| crystal | space group | case | functional | remark | electron work function [eV] |
|---|---|---|---|---|---|
| (112̄0)-oriented VMoMnFeAl surface | R3m | d_slab = 4.1 Å | DFT (PBEsol) | - | 4.7 |
| Ir2CoAl | P3m1 | (11-20) surface, 4.1 Å film | DFT-LDA | - | 4.5 |
| Ti3ZnAl | Cmcm | (001) surface, 7.8 Å film | MS-PBEl | - | 3.7 |
| MnCoGa | I4mm | (110) surface, 10.4 Å film | DFT (PBEsol) | - | 4.9 |
| lanthanum copper selenide La₆CuSe₅ | C2/m | (010) face, d_slab = 6.4 Å | HSE06 hybrid DFT | - | 2.7 |
| hafnium iron germanide HfFe₄Ge₂ | P4₂/mnm | (100) face, d_slab = 10.4 Å | HSE06 hybrid DFT | - | 4.3 |
| hafnium tantalum germanide Hf₂TaGe₆ | C222 | (001) face, d_slab = 20.7 Å | r2SCAN+SOC | - | 3.9 |
| (100)-oriented LaYBC₂ surface | I4mm | d_slab = 5.6 Å | BEEF-vdW | doubtful: the cell's symmetry or starting geometry may have kept it from a lower structure | 3.9 |